First-principles data

Compound & Space group & Functional & Remark & Conduction-band effective mass [mₑ] \\
\hline
CaPbMo$_{2}$O$_{8}$ & I$\bar{4}$ & r²SCAN & - & 2.14 \\
NaLaIn2Cl6 & R3 & LAK & doubtful & 1.22 \\